VAsTe4 in C2/m; r²SCAN+rVV10; states at the Fermi level 0.31 per eV per atom
MnMoF6 in P-1; hybrid DFT (HSE06); theoretical least direct gap 2.35 eV
RbMnPuS3 in Cmcm; r²SCAN+rVV10; effective density of valence states at 300 K 4.8e+19 per cm³; distance to the next valence band of its spin 0.00 eV; distance to the valence top of the other spin 0.75 eV
Sc2Cu2Zn3 in C2/m; DFT (r2SCAN); resistivity times mean free path along worst axis 26.9 ×10⁻¹⁶ Ω m²
BaSrFe2O6 in P4/mmm; r²SCAN+U; mean Bader basin volume (Ba) 19.7 Å³; mean Bader basin volume (Sr) 15.1 Å³; mean Bader basin volume (Fe) 6.9 Å³; mean Bader basin volume (O) 11.8 Å³
PbCe2Cl2 in P-3m1; r²SCAN+rVV10; formation energy -1.78 eV per atom
SrAgSbS3 in P21/m; DFT (r2SCAN); mean Bader basin volume (Ag) 18.7 Å³; mean Bader basin volume (Sr) 19.4 Å³; mean Bader basin volume (Sb) 20.2 Å³; mean Bader basin volume (S) 29.1 Å³
Ba2ScMoO6 in I4/mmm; hybrid DFT (HSE06); theoretical least direct gap 1.15 eV
BaMg2ZnSe4 in Cmcm; r²SCAN+rVV10 shifted to the HSE06 gap; refractive index at long wavelengths 2.43; electronic permittivity 5.90; refractive index at 589 nm 2.56; birefringence at long wavelengths 0.015; birefringence at 589 nm 0.022; Abbe number 14
TiNbSe4 in C2/m; r²SCAN+rVV10; elastic constant (C44) 40.3 GPa; elastic constant (C55) 27.6 GPa; elastic constant (C66) 26.6 GPa; elastic constant (C15) -4.3 GPa; elastic constant (C25) -9.2 GPa; elastic constant (C35) -28.3 GPa
Ba2YPtO6 in Fm-3m; DFT (r2SCAN); plasma frequency 1.58 eV; rms Fermi velocity 1.77 ×10⁵ m/s; resistivity times mean free path 36.4 ×10⁻¹⁶ Ω m²; spin polarisation of current -100 %
BaIr2Ga3 in Cmcm; DFT (r2SCAN); interband ε2 (3 eV) 7.7; interband ε2 (5 eV) 8.0